Simulation summary

triclinic Hf7SiO16 in No. 1, Ni interstitial / r2SCAN, against HSE06's band edges / defect's donor level, below the conduction-band bottom 1.78 eV / defect's deepest level, from the nearer band edge 3.01 eV
trigonal Sr3Ga3SbSi2O14 in No. 150, Cl interstitial / r2SCAN, against HSE06's band edges / defect's donor level, below the conduction-band bottom 3.34 eV / defect's deepest level, from the nearer band edge 2.17 eV / defect's acceptor level, above the valence-band top 2.17 eV
rhombohedral ordered ZnSe0.25S0.75 in No. 160, Mg interstitial / r2SCAN, against HSE06's band edges / defect's donor level, below the conduction-band bottom 0.66 eV / defect's deepest level, from the nearer band edge 0.66 eV
monoclinic Cd5ZnO6 in No. 12, Cu interstitial / a hydrogen-like model (on r2SCAN's band mass) (remark: a hydrogen-like estimate) / defect's donor level, below the conduction-band bottom 0.00 eV
Mg2PN3 in Cmc21, Ru on P's site / r2SCAN, against HSE06's band edges / defect's donor level, below the conduction-band bottom 3.69 eV / defect's acceptor level, above the valence-band top 2.78 eV / defect's deepest level, from the nearer band edge 2.28 eV
wurtzite cadmium selenide, Li interstitial / a hydrogen-like model (on r2SCAN's band mass) (remark: a hydrogen-like estimate) / defect's donor level, below the conduction-band bottom 0.02 eV / defect's deepest level, from the nearer band edge 0.02 eV
orthorhombic Ag2CdGeS4 in No. 33, B substitutional on Ge / r2SCAN, against HSE06's band edges / defect's donor level, below the conduction-band bottom 1.55 eV / defect's acceptor level, above the valence-band top 0.45 eV / defect's deepest level, from the nearer band edge 0.45 eV
monoclinic K2Zn2O3 in No. 14, Cu interstitial / a hydrogen-like model (on r2SCAN's band mass) (remark: a hydrogen-like estimate) / defect's donor level, below the conduction-band bottom 0.04 eV
cubic ordered GaSb0.125As0.875 in No. 216, H interstitial / r2SCAN, against HSE06's band edges / defect's donor level, below the conduction-band bottom 0.26 eV / defect's deepest level, from the nearer band edge 0.26 eV / defect's acceptor level, above the valence-band top 0.65 eV / formation energy of interstitial H⁺ at the valence-band top 1.54 eV
tetragonal ordered Hf0.25Zr0.75O2 in No. 121, Ag interstitial / r2SCAN, against HSE06's band edges / defect's donor level, below the conduction-band bottom 0.87 eV / defect's deepest level, from the nearer band edge 1.52 eV / defect's acceptor level, above the valence-band top 4.95 eV
rhombohedral ordered Mg0.5Hg0.5Te in No. 160, Be interstitial / r2SCAN+rVV10, against HSE06's band edges / defect's donor level, below the conduction-band bottom 0.25 eV / defect's deepest level, from the nearer band edge 0.25 eV
tetragonal ordered CdGe0.5Si0.5P2 in No. 82, H interstitial / r2SCAN, against HSE06's band edges / defect's donor level, below the conduction-band bottom 0.71 eV / defect's deepest level, from the nearer band edge 0.71 eV / defect's acceptor level, above the valence-band top 1.37 eV / formation energy of interstitial H⁺ at the valence-band top 0.52 eV
monoclinic Sr2Hf3O8 in No. 12, P interstitial / r2SCAN, against HSE06's band edges / defect's donor level, below the conduction-band bottom 2.30 eV / defect's acceptor level, above the valence-band top 3.65 eV / defect's deepest level, from the nearer band edge 2.82 eV
tetragonal BeZnGe2As4 in No. 121, F interstitial / r2SCAN, against HSE06's band edges / defect's donor level, below the conduction-band bottom 0.24 eV / defect's acceptor level, above the valence-band top 0.22 eV / defect's deepest level, from the nearer band edge 0.22 eV
MgBeSe2 in I-42d, Bi on Se's site / r2SCAN, against HSE06's band edges / defect's donor level, below the conduction-band bottom 2.72 eV / defect's acceptor level, above the valence-band top 2.03 eV / defect's deepest level, from the nearer band edge 1.62 eV
triclinic TbCuW2O8 in No. 2, H interstitial / r2SCAN, against HSE06's band edges (remark: 4f levels left out) / defect's donor level, below the conduction-band bottom 0.73 eV / defect's deepest level, from the nearer band edge 0.73 eV / formation energy of interstitial H⁺ at the valence-band top, from H2 gas -0.53 eV